LAK on r²SCAN geometries predicts that an O atom (neighbours Zn at 1.92 Å (which has 4 O), In at 2.12 Å (4 O), In at 2.31 Å (4 O), In at 2.32 Å (6 O); 3.49 Å from the defect) at an O vacancy holding one H (charge 0; as H on metal; the missing O was bonded to 3 In; nearest metals In at 2.3 Å, In at 2.3 Å, In at 3.0 Å, Zn at 3.2 Å and Ga at 3.2 Å) in amorphous InGaZnO4 of low density (4.75 g/cm³) (remark: a learned potential made the glass; this form is never the stable one in HSE06) has a s-like net spin within the atom's PAW radius of 0.012 electrons and a p-electron spin moment of the atom within its PAW sphere of 0.088 electrons.